Calculated properties

At the WC level, the (010) surface of blossite (copper divanadate) (5.1 Å film) (remark: not the ground state) shows a total magnetic moment per atom of 0.2 μB/atom.
At the HSE level, a (100) thin film of In5Ti2 (about 10 Å thick, with Ga for the outermost In) shows a total magnetic moment per atom of 0.3 μB/atom.
According to HISS, BiMnCsCl6(11-20) in #149 (6.8 Å film) has a total magnetic moment per atom of 0.6 μB/atom.
At the r²SCAN level, CoGdB2 in #9 shows a total magnetic moment per atom of 1.7 μB/atom.
According to BEEF-vdW, the (101) surface of Fe2CoB2 in P4/mbm (5.0 Å film) has a total magnetic moment per atom of 0.9 μB/atom.
At the HISS level, uranium nitride chloride (UNCl) in #129 shows a total magnetic moment per atom of 0.7 μB/atom.
At the HSE level, the (001) surface of CoCu2 in P2/m (6.2 Å film) (remark: doubtful: the run may have ended in a false, metastable or unconverged electronic or spin state) shows a total magnetic moment per atom of 0.7 μB/atom.
According to GGA-PBEsol, a (10-10) film of GdLa2O3 (about 9 Å thick (on the ordered crystal's own axes), with Lu for the outermost La) has a total magnetic moment per atom of 1.2 μB/atom.
At the DFT-LDA level, MnCa2Br6 in #12 shows a total magnetic moment per atom of 0.6 μB/atom.
According to r²SCAN, a freestanding sheet of CoMnO4 in #12 (3 layers) has a total magnetic moment per atom of 0.7 μB/atom.
At the r²SCAN level, MnKRbF6(110) in #216 (5.9 Å film) shows a total magnetic moment per atom of 0.3 μB/atom.
At the HSE03 level, a freestanding sheet of Mn3CrTe8 in #166 (1 layer) shows a total magnetic moment per atom of 1.0 μB/atom.
At the WC level, RuKO3(010) in #14 (8.2 Å film) shows a total magnetic moment per atom of 0.1 μB/atom.
According to PBEsol+SOC, Al6RhNi2Co2Ru in #25 has a total magnetic moment per atom of 0.1 μB/atom.
At the GGA-PBEsol level, Ti3Co5Al2 in P4/mmm shows a total magnetic moment per atom of 0.2 μB/atom.
At the GGA-PBEsol level, Ni4Pt4CoFe(110) in #99 (7.5 Å film) shows a total magnetic moment per atom of 0.9 μB/atom.
According to GGA-PBEsol, Al4PtGdGe2 in #12 has a total magnetic moment per atom of 0.9 μB/atom.
At the r²SCAN level, Ga3Co4Ge(110) in #123 (10.0 Å film) (remark: doubtful) shows a total magnetic moment per atom of 0.3 μB/atom.
According to GGA-PBEsol, rock-salt plutonium bismuthide (remark: not the ground state) has a total magnetic moment per atom of 2.5 μB/atom.
According to PBEsol+SOC, Al3Fe4Si(110) in #123 (4.0 Å film) has a total magnetic moment per atom of 0.9 μB/atom.
According to GGA-PBEsol, the (100) surface of CeCuOTe in P4/nmm (12.1 Å film) has a total magnetic moment per atom of 0.2 μB/atom.
According to HSE12, a (10-10) thin film of Sn2MnY6 (about 14 Å thick (on the ordered crystal's own axes)) has a total magnetic moment per atom of 0.0 μB/atom.
At the r²SCAN level, xenotime holmium(III) phosphate(110) (4.9 Å film) shows a total magnetic moment per atom of 0.7 μB/atom.
At the r²SCAN level, FeMn4Hf5(110) in #123 (8.8 Å film) (remark: doubtful) shows a total magnetic moment per atom of 1.1 μB/atom.